Ta₃TiRu₄Ni₄Pt₄ (Immm) was studied in DFT (r2SCAN), where its formation energy equals -0.5 eV per atom.
ScHfAu₄ (C2/m) was studied in r2SCAN+SOC (remark: doubtful: it includes the strain energy of another functional's geometry), where its formation energy equals -0.8 eV per atom.
Ba₄SrAu₂O₈ (I4/mmm) was studied in DFT (LDA) (remark: doubtful: it includes the strain energy of another functional's geometry), where its formation energy equals -2.3 eV per atom.
Ba₂C₂Cl (C2/c) was studied in hybrid DFT (HSE06) (remark: doubtful: it includes the strain energy of another functional's geometry), where its formation energy equals -0.9 eV per atom.